{"compound": "BLuRu3", "space_group": "Pm-3m", "method": "SevenNet-l3i5 (machine-learned potential)", "volume per atom [Å3/atom]": 14.6}
{"compound": "SeTiY", "space_group": "P4/nmm", "method": "r2SCAN meta-GGA", "average DOS within approximately ±0.2 eV of the Fermi level [states/eV per atom]": 0.399, "near-EF spin polarization [%]": -40.00, "maximum site-projected spin moment [μB]": 0.747}
{"compound": "BeS", "space_group": "P4_2/mnm", "system": "-0.5% strain applied along the [001] axis", "method": "r2SCAN meta-GGA", "average lateral strain [%]": 0.129}
{"compound": "BrClLuScSe2", "space_group": "Pmm2", "method": "HSE06+D3", "lowest ω_opt(Γ) (< 0 if imaginary) [cm⁻¹]": 55.99}
{"compound": "AgAsY", "space_group": "P6_3/mmc", "method": "DFT-LDA", "volume per atom [Å3/atom]": 19.8}
{"compound": "B19 MoIr", "space_group": "Pmma", "system": "+1% biaxial strain in the (001) plane", "method": "r2SCAN meta-GGA", "average DOS within approximately ±0.2 eV of the Fermi level [states/eV per atom]": 0.659, "average band velocity magnitude at EF [10⁵ m/s]": 5.891, "strain energy [meV atom⁻¹]": 6.393, "average in-plane stress (σxx + σyy)/2 (tensile > 0) [GPa]": 6.638}
{"compound": "BaGa4Pt3", "space_group": "P4/mmm", "method": "WC", "average DOS within approximately ±0.2 eV of the Fermi level [states/eV per atom]": 0.469}
{"compound": "C3BrN", "space_group": "P21/m", "system": "at 1 GPa", "method": "DD-r2SCANH", "theoretical lowest direct bandgap [eV]": 6.041}
{"compound": "Hf3Mo2Pd", "space_group": "P4/mmm", "method": "WC", "remark": "doubtful: it includes the strain energy of another functional's geometry", "E_f [eV atom⁻¹]": -0.30}
{"compound": "Al5Rh4Ru", "space_group": "P4/mmm", "method": "DFT (PBEsol)", "volume per atom [Å3/atom]": 13.1}
{"compound": "AsBaO6V", "space_group": "P312", "method": "MS1", "volume per atom [Å3/atom]": 14.0}
{"compound": "O3Sr2Zn", "space_group": "Immm", "method": "r2SCAN meta-GGA", "density [g/cm³]": 5.486, "average nearest-neighbor distance ⟨dNN⟩ [Å]": 2.313, "a-axis length [Å]": 3.384, "unit cell dimension b [Å]": 5.032, "c [Å]": 10.26, "average distance from the Sr site to its 6 nearest neighbors [Å]": 2.509}